Compound & Symmetry & Case & Method & Remark & Result \\
\hline
hexagonal LiTaO$_2$(10-10) surface & P6$_3$/mmc & terminated by Ta (out of TaO$_2$) over 2 O (out of TaO$_2$) and 2 Li & DFT-r2SCAN & - & tensile surface stress averaged over directions 3.0 N/m \\
orthorhombic La$_3$FeO$_7$(001) surface & Cmcm & terminated by half a layer of LaFe over 2 O & DFT-r2SCAN & - & outer atoms move out from slab middle (Fe) -1.74 Å; outer atoms move out from slab middle (La) -0.96 Å \\
hexagonal Na$_3$As & P6$_3$/mmc & substitutional sulfur on the arsenic site & DFT-HSE06 & further charges may be stable & transition level above valence band (+1/0) 0.74 eV; transition level below conduction band (+1/0) 0.00 eV \\
rhombohedral ZnInGaO$_4$ & R3m & substitutional zirconium on the indium site & DFT-HSE06 & further charges may be stable & transition level above valence band (+1/0) 3.00 eV; transition level below conduction band (+1/0) 0.03 eV \\
orthorhombic MnAl$_6$(001) surface & - & terminated by half a layer of Al over Al & DFT-r2SCAN & - & surface energy 1.5 J/m2 \\
monoclinic ordered Hf$_{0.5}$Zr$_{0.5}$O$_2$ & Pc & hafnium monovacancy neighboring an interstitial hydrogen atom, an ordered alloy & DFT-HSE06 & the host may rearrange around v_Hf–H_i(+1); v_Hf(0) can rearrange into a lower defect; the host may rearrange around v_Hf(0); v_Hf can rearrange into a lower defect & binding energy (positive if they attract) (v_Hf(0) + H_i(+1) → v_Hf–H_i(+1)) 1.28 eV \\
K2PdSe2 & Immm & (010) surface, ending in Se over K2Pd, from the bulk band edges & DFT-HSE06 & - & electron affinity 4.0 eV \\
beta-Li$_2$TiO$_3$(001) surface & - & terminated by half a layer of Li over 3 O, from the bulk band edges & DFT-r2SCAN & - & electron affinity 0.7 eV \\
orthorhombic MgHg$_2$S$_3$ & Cmc2$_1$ & sulfur antisite on the mercury site & r2SCAN+rVV10 with HSE06 band edges & further charges may be stable & zero phonon line (electron capture at charge +1) 1.07 eV; relaxation energy (electron capture at charge +1) 0.69 eV; mean phonon energy (electron capture at charge +1) 22 meV; lower bound on the Huang Rhys factor (electron capture at charge +1) 31.8; classical barrier to nonradiative capture (electron capture at charge +1) 0.05 eV \\
Si & - & substitutional bismuth neighboring substitutional selenium & DFT-HSE06 & - & binding energy (positive if they attract) (Fermi level at the valence band's top) -0.48 eV; binding energy (positive if they attract) (Fermi level at mid-gap) 0.63 eV; binding energy (positive if they attract) (Fermi level at the conduction band's bottom) 1.05 eV; binding energy (positive if they attract) (between neutral defects) 1.05 eV \\
orthorhombic SrOsO$_3$(100) surface & Pnma & terminated by 2 O over Sr & DFT-r2SCAN & - & moment within spheres of topmost atoms (Os) 0.50 μB \\
wurtzite GaN & P63mc & B on Ga's site next to interstitial Be & DFT-r2SCAN & - & metastable transition level above valence band (+2/+1) 2.45 eV; metastable transition level above valence band (+1/0) 2.10 eV \\